Computed values

Crystal	Symmetry	Case	Functional	Remark	Result	observed
Ni2GeO4	Fd-3m	+1.5% biaxial strain in the (001) plane	PBEsol	-	hole mass (harmonic mean over directions) 1.609 m_e; largest spin moment on one atom 1.540 μB; energy relative to the unstrained cell 3.807 meV/atom; mean in-plane stress, positive in tension 4.209 GPa	unstrained Ni2GeO4 (cubic, Fd-3m): ordered moment 2.2 μB (for Ni, 4.2 K)
KLaZr2Se6	P4/mmm	at 6 GPa	HSE06	doubtful: the step to a band edge, which was taken from another method's bands, may not hold here	calculated band gap 0.25 eV	-
rhombohedral LaLuIn2O6	R32	-	PBEsol	-	volume 13.4 Å³/atom	-
zinc-blende BeS	F-43m	-1% uniaxial strain along [001]	PBE	-	volume 14.4 Å³/atom	-
hexagonal Hf2TaNbN4	P-6m2	P-6m2 order with 40% unlike pairs	TPSS	-	density of states within about 0.4 eV of the Fermi level 0.345 states/eV per atom	-
La2O2Sb2Se3S	-	2D sheet	LDA	doubtful	electron affinity 5.02 eV	-
hexagonal TiMoN2	P-6m2	-	PBEsol	-	volume 9.7 Å³/atom	-
GaAlSb2	R3m	-	PBE	-	elastic constant C33 96.04 GPa; elastic constant C44 25.61 GPa; Poisson's ratio (Hill average) 0.244; Vickers hardness (empirical estimate) 4.381 GPa; longitudinal speed of sound in a polycrystal 4.270 km/s; transverse speed of sound in a polycrystal 2.486 km/s	Al0.5Ga0.5Sb (alloy, F-43m): Knoop hardness 335 kgf/mm² (polycrystal)
monoclinic ordered GaAs0.6Sb0.4	Cm	-2.25% biaxial strain in the (001) plane, other dimensions held	PET-OMAD-S (machine-learned potential)	-	energy relative to the unstrained cell 10.97 meV/atom; mean in-plane stress, positive in tension -3.325 GPa	-
monoclinic Mg10GeBi	C2	-	SevenNet-0 (machine-learned potential)	-	bulk modulus 38 GPa	-
Co3Pd	P-6m2	-	EAM (force field)	-	shear modulus (Hill average) 56.89 GPa; Young's modulus (Hill average) 154.2 GPa; elastic constant C11 258.8 GPa; elastic constant C12 157.5 GPa; elastic constant C13 121.3 GPa; elastic constant C33 281.9 GPa	-
CuWMoAl	F-43m	-	PBE	-	bulk modulus 192 GPa	-
monoclinic TaW3Ag	Cm	-2% uniaxial strain along [001]	PET-OMAD-S (machine-learned potential)	-	energy relative to the unstrained cell 7.188 meV/atom; uniaxial stress, positive in tension -7.271 GPa	-
orthorhombic WCrO4	Cmmm	-	PBE+U	-	magnetic moment 0.67 μB/atom	-
tetragonal Ru2Ni2Cu3Al7	P4mm	-	PET-OMat-S (machine-learned potential)	-	elastic constant C44 92.56 GPa	-
orthorhombic Zr3Nb2WN6	Cmmm	-	PET-OMat-S (machine-learned potential)	-	volume 11.4 Å³/atom	-